Calculated properties

With r2SCAN+SOC, we obtain for the (11-20) surface of Zr2GaN (R3m) (6.4 Å film) a DOS within ~0.2 eV of E_F of 0.682 states/eV per atom.